DFT results

With optB88-vdW, we obtain for Ba3Ca(110) in P4/mmm (13.5 Å thick film) an electronic density of states near the Fermi level (within about 0.2 eV) of 1.566 states/eV per atom.
Calculations on a (100) thin film of BaInP (approximately 8 Å thick, indexed in the ordered unit cell, with Ca on the outermost Ba sites) with r2SCAN meta-GGA yield an electronic density of states near the Fermi level (within about 0.2 eV) of 0.274 states/eV per atom.
Calculations on the (110) surface of Ba2SrMg in P4/mmm (9.2 Å film) with r²SCAN+SOC (remark: doubtful) yield an electronic density of states near the Fermi level (within about 0.2 eV) of 1.443 states/eV per atom.
With HSE03, we obtain for InBi3Te4(100) in I4/mmm (6.4 Å thick film) (remark: doubtful) an electronic density of states near the Fermi level (within about 0.2 eV) of 0.672 states/eV per atom.
With r²SCAN+rVV10, we obtain for Ir2PtNiAl4(110) in P4mm (4.2 Å thick film) an electronic density of states near the Fermi level (within about 0.2 eV) of 0.528 states/eV per atom.
Calculations on Ti2InN MAX phase with DFT-LDA yield an electronic density of states near the Fermi level (within about 0.2 eV) of 0.557 states/eV per atom.
Calculations on FeGeOS(010) in P212121 (7.2 Å thick film) with DFT-LDA yield an electronic density of states near the Fermi level (within about 0.2 eV) of 0.598 states/eV per atom, a spin polarisation in the vicinity of the Fermi level of -65.73 % and a largest atomic spin magnetic moment of 2.232 Bohr magnetons.
Calculations on Zr4NS(110) in I41md (8.4 Å thick film) with HSE06 hybrid DFT yield an electronic density of states near the Fermi level (within about 0.2 eV) of 0.663 states/eV per atom.
Calculations on ZrAgAl(11-20) in P-6m2 (4.5 Å thick film) with DFT-LDA yield an electronic density of states near the Fermi level (within about 0.2 eV) of 1.389 states/eV per atom.
Calculations on a (010) film of SrMg5In6 (about 7 Å thick ({110} on the underlying tetragonal axes)) with HSE06 hybrid DFT yield an electronic density of states near the Fermi level (within about 0.2 eV) of 0.462 states/eV per atom.
Calculations on Ta4Nb4Mo(110) in I4/mmm (13.8 Å thick film) with rev-vdW-DF2 yield an electronic density of states near the Fermi level (within about 0.2 eV) of 1.241 states/eV per atom.
Calculations on the (10-10) surface of PtNi3 in R-3m (6.0 Å film) with HSE06 hybrid DFT yield an electronic density of states near the Fermi level (within about 0.2 eV) of 0.273 states/eV per atom, a spin polarisation in the vicinity of the Fermi level of -13.49 % and a largest atomic spin magnetic moment of 1.316 Bohr magnetons.
Calculations on Ca3Zn2As4 in C2/m with HSE06 hybrid DFT yield an electronic density of states near the Fermi level (within about 0.2 eV) of 0.058 states/eV per atom.
With r2SCAN meta-GGA, we obtain for MoCo2Ni(100) in I-4m2 (7.1 Å thick film) an electronic density of states near the Fermi level (within about 0.2 eV) of 0.816 states/eV per atom, a spin polarisation in the vicinity of the Fermi level of 10.29 % and a largest atomic spin magnetic moment of 1.939 Bohr magnetons.
Calculations on TaWMo2P4(11-20) in P3m1 (4.8 Å thick film) with r²SCAN+SOC yield an electronic density of states near the Fermi level (within about 0.2 eV) of 0.437 states/eV per atom.
Calculations on titanium(10-11) in P6/mmm (11.4 Å thick film) with r2SCAN meta-GGA yield an electronic density of states near the Fermi level (within about 0.2 eV) of 1.280 states/eV per atom.